Simulation summary

Calculations on the (11-20) Cs1 O1 Rb1 surface (R3m) (8.2 Å thin film) with PBEsol yield a surface energy γ of 0.22 J/m2.

With LDA, we obtain for Cu1 Li2 Ta1 Te4 (P-42m) a mean atomic volume of 28.9 Å3/atom.

With PBEsol, we obtain for Ag2 Be1 Si1 Te4 (I-4) an elastic stiffness constant C33 of 66.26 GPa, an elastic stiffness constant C44 of 27.53 GPa, a median optical excitation energy of 3.511 eV, a polycrystalline Poisson's ratio ν (Hill average) of 0.327, a longitudinal acoustic velocity (polycrystalline average) of 3.743 km s⁻¹ and a S-wave velocity of the polycrystalline material of 1.897 km s⁻¹.

Calculations on Ti on the Zr site (9-fold site) in Ga5 Zr3 (Cmcm) (on 1 of 12 sublattice sites) with PBEsol yield a N(E) within ~0.4 eV of E_F of 0.384 states/eV per atom.

Calculations on the (110) ordered Hf0.5Zr2.5Ru2 surface (P4/mmm) (6.9 Å thin film) with optB88-vdW (remark: doubtful: it includes the strain energy of another functional's geometry) yield a surface energy γ of 2.11 J/m2.

With HISS, we obtain for the (10-10) In1 Pd2 Sr1 surface (P6_3/mmc) (7.9 Å thin film) a WF of 3.19 eV.

Calculations on Sr4Ag (Pm-3m) with r2SCAN+D4 yield a N(E) within ~0.4 eV of E_F of 1.013 states/eV per atom.

Calculations on Sb on the As site in As2 Co2 Cu1 O8 (P-1) (on 1 of 8 sublattice sites) with HSEsol yield a calculated gap between the highest occupied and lowest unoccupied levels of 2.466 eV, a net magnetic moment of the simulation cell (spin only) of 28 μB and a largest atomic spin magnetic moment of 2.664 μB.

With HSE12, we obtain for the (110) Au1 In2 Pd1 surface (P4/mmm) (7.0 Å thin film) (remark: doubtful: it includes the strain energy of another functional's geometry) a surface energy γ of 0.64 J/m2.

Calculations on Cr1 Mo1 (Pm-3m) with HSE06 yield a N(E) within ~0.2 eV of E_F of 0.289 states/eV per atom and an average electron speed at the Fermi level of 7.198 10⁵ m/s.

With HSE06, we obtain for S substituting for As (site 1 of 2) in In4P3As (P3m1) (1 in 6) a calculated largest E_g near the Fermi energy of 0.826 eV and a calculated gap between the highest occupied and lowest unoccupied levels of 0.000 eV.

Calculations on the (001) Ir1 Si1 Te1 surface (P2_1/c) (14.5 Å thin film) with PBEsol yield a WF of 4.62 eV.

With r2SCAN+D4, we obtain for La substituting for Ba (14-fold site) in Ba5P4 (Cmce) (1 in 20) a ΔE_sub of 0.25 eV.

Calculations on the (11-20) surface of Cs5CuSb2 (R-3m) (9.5 Å film) with LDA yield an E_vac − E_VBM of 2.42 eV.

With optB88-vdW, we obtain for the (100) As1 Fe2 Ni1 surface (I-4) (9.1 Å thin film) a magnetic moment per atom of 1.22 μB/atom.

Calculations on MnNi4Ge6 (I-42m) with WC yield a N(E) within ~0.4 eV of E_F of 0.491 states/eV per atom, a spin polarization near the Fermi level of -12.87 % and a largest atomic spin magnetic moment of 3.867 μB.

Calculations on Pd on the Au site (site 1 of 5) in Au5 In9 Sn1 (Cm) (on 1 of 15 sublattice sites) with HSE06 yield a N(E) within ~0.4 eV of E_F of 0.313 states/eV per atom.

With rev-vdW-DF2, we obtain for Bi on the Te site (site 5 of 6) in Hf1 Mo3 Se2 Te6 (P3m1) (on 1 of 24 sublattice sites) a N(E) within ~0.4 eV of E_F of 0.340 states/eV per atom.

With PBEsol, we obtain for the (100) Au6 Cu3 Ga2 surface (P-1) (13.7 Å thin film) (remark: doubtful: the cells may differ in a second way, such as a distortion that only some of them made, so their differences needn't come from the stated change) a N(E) within ~0.2 eV of E_F of 0.352 states/eV per atom.

With HSE12s, we obtain for the (11-20) surface of InB3N4 (P3m1) (4.1 Å film) a calculated lowest direct bandgap of 1.455 eV.

Calculations on In4 Nb2 O16 P1 V1 (Imm2) with r²SCAN yield a calculated band-gap energy of 3.31 eV.

With PBEsol, we obtain for the (010) facet of CaZrO3 (calcium zirconate) (Cmcm) (15.5 Å thin film) an E_vac − E_VBM of 3.10 eV.

Calculations on Te substituting for Se (site 4 of 7) in Ta2Mo2SSe7 (Pm) (1 in 14) with r2SCAN+D3(BJ) yield a ΔE_sub of 0.85 eV.

Calculations on the (10-11) Ta1 Ti2 surface (P6/mmm) (9.1 Å thin film) with PBEsol (remark: doubtful: the cells may differ in a second way, such as a distortion that only some of them made, so their differences needn't come from the stated change) yield a surface energy γ of 2.16 J/m2.

With MS-PBEl, we obtain for TiPd2 (I4/mmm) a N(E) within ~0.4 eV of E_F of 0.621 states/eV per atom.

With HSE06, we obtain for LiGaO2 (lithium gallate) (I-42d) a calculated lowest direct bandgap of 5.075 eV. Experimentally, LiGaO2 (orthorhombic, Pna21) has a band gap of 5.6 eV.

With r²SCAN, we obtain for In1 Sb1 Sn1 (P3m1) a N(E) within ~0.4 eV of E_F of 0.367 states/eV per atom.

Calculations on a neutral Sb vacancy (next to 2 Se and 4 Te) in Sb2 Se1 Te2 (P-1) (30-atom supercell) with rev-vdW-DF2 yield a mean outward displacement of first-shell atoms from the defect site of -0.004 Å and a displacement d_max of the most displaced host atom of 0.242 Å.

Calculations on Zr on the Ti site in Co3 Ni1 Ti2 (R-3m) (on 1 of 8 sublattice sites) with HSEsol yield a spin polarization near the Fermi level of -19.79 %, a net magnetic moment of the simulation cell (spin only) of 9.719 μB and a largest atomic spin magnetic moment of 1.906 μB.

Calculations on the (100) ordered Ga0.6Al0.4P surface (Imm2) (5.8 Å thin film) with PBEsol yield an E_vac − E_VBM of 5.54 eV.

Calculations on Bi1 Ir1 S1 (Pca2_1) with r²SCAN yield a lattice constant a of 6.198 Å, a cell parameter along the b axis of 6.178 Å, a cell length c of 6.202 Å, a D_calc of 12.12 g/cm^3, a mean nearest-neighbour (NN) spacing of 2.488 Å and a shortest interatomic distance d_min of 2.421 Å. As measured, Bi1 Ir1 S1 (pyrite type, P213) has a density of 12.41 g/cm³ (298 K, ordered, X-ray density).

With PBEsol, we obtain for the (110) Au1 Fe2 Pd3 surface (P4/mmm) (5.8 Å thin film) a calculated band-gap energy of 0.00 eV.